DFT results

At the r2SCAN meta-GGA level, Lu2Au3Al5 in Cmc21 shows a resistivity at 300 K of a square wire 8 nm wide in r2SCAN of 21.8 μΩ cm.
At the r2SCAN meta-GGA level, SrPt2Si in R-3m shows a resistivity at 300 K of a square wire 8 nm wide in r2SCAN of 17.4 μΩ cm.